DFT results

At the r2SCAN meta-GGA level, an O vacancy with added F near the interface of amorphous SiO2 on amorphous InGaZnO4 (model 2) (6.6 Å into the amorphous InGaZnO4 from interface 1) (remark: one site in one model; not checked against measurements) shows a fluorine binding energy (positive when bound, relative to the free atom) for a charge-conserving reaction at q = +1 of 6.50 eV and a dissociation energy for release of a free F atom, EF = E_CBM of a-InGaZnO₄ of 6.11 eV.

At the HSE06 hybrid DFT level, O vacancy with added F near the amorphous Al₂O₃/amorphous InGaZnO₄ interface (2.4 Å into the amorphous InGaZnO4 from interface 1) (remark: one site in one model; not checked against measurements) shows a fluorine binding energy (positive when bound, relative to the free atom) for a charge-conserving reaction at q = +1 of 5.96 eV.